Computed values

- Ni2Ba3O5 (space group C2, no. 5): r2SCAN+U calculated band gap 1.58 eV
- AcAs (space group Fm-3m, no. 225): hybrid DFT (HSE06) calculated band gap 0.42 eV
- PdSi6 (space group P3m1): DFT (r2SCAN) volume 19.2 Å³/atom
- NiK2As2(100) surface (space group Cmcm, no. 63), spin-restricted: r2SCAN+rVV10 surface energy 0.47 J/m2
- Bi4As2S3 (space group C2/m): r2SCAN+rVV10 formation energy -0.23 eV/atom
- Sn2Fe4TaHf (space group P4/mmm, no. 123): DFT (r2SCAN) magnetic moment 0.00 μB/atom
- CaCo2P2 (space group P-3m1): DFT (r2SCAN) formation energy -0.76 eV/atom
- BeMn5B2(310) surface (space group I4/mcm, no. 140): DFT (r2SCAN) surface energy 2.50 J/m2
- FeRuO4 (space group Cmmm): DFT (r2SCAN) largest atomic moment 3.63 μB, magnetisation 0.40 T, lead of parallel spins over the best other order 101 meV per magnetic atom
- AlHfBa (space group Pnma, no. 62): DFT (r2SCAN) largest atomic moment 0.34 μB, magnetisation 0.12 T, size of the spin polarisation at Fermi level 33 %, lead of parallel spins over the best other order 9 meV per magnetic atom
- Al5Rh3Fe2 (space group P4/mmm, no. 123): DFT (r2SCAN) largest atomic moment 2.08 μB, magnetisation 0.00 T, size of the spin polarisation at Fermi level 0.00 %, lead of parallel spins over the best other order -30 meV per magnetic atom
- GaPdAg3O4 (space group P-1, no. 2): DFT (r2SCAN) density 7.96 g/cm³, energy above competing phases 7 meV/atom, cohesive energy 3.81 eV/atom, states at Fermi level 0.11 per eV per atom
- TaSb25Se40 (space group R3, no. 146): r2SCAN+rVV10 volume 30.3 Å³/atom
- TaHf2O4H4 (space group P21/m, no. 11): DFT (r2SCAN) formation energy -1.95 eV/atom
- PdIrFe2(10-11) surface (space group R-3m, no. 166): DFT (r2SCAN) surface energy 2.10 J/m2
- NiSi2S5 (space group C2/m, no. 12): r2SCAN+rVV10 density 2.67 g/cm³, energy above competing phases 161 meV/atom, cohesive energy 4.28 eV/atom